## otherwise H-covered diamond(001)-2×1, reaction BH2* → BH* + H* (decomposition of an adsorbed fragment; the group's H moves to a surface C atom that is bonded to its site) at the two atoms of one dimer (C-BH2 and bare C), 1.01 nm² surface cell
r2SCAN+rVV10 results
remark: the surface rearranged as it relaxed
Bader partial charge of the reacting carbon atom at the transition state: -0.19 e
Bader partial charge of the reacting boron atom at the transition state: 1.62 e
Bader partial charge of the reacting hydrogen atom at the transition state: -0.35 e

## bixbyite indium oxide in Ia-3, no. 206, nitrogen–gallium defect pair (N_O–Ga_In), charge 0, spin 1/2, on the In site with 6 O at a mean 2.19 Å, about C1 symmetry, nucleus: In with 5 O at 2.15 to 2.23 Å and 1 N at 2.18 Å, 2.18 Å from the atom with the most spin
PBEsol on HSE06 geometries results
remark: the isotropic part lacks core polarization
¹¹⁵In isotropic hyperfine constant: -184 MHz
anisotropic ¹¹⁵In hyperfine interaction constant b (A∥ = a + 2b): -1.38 MHz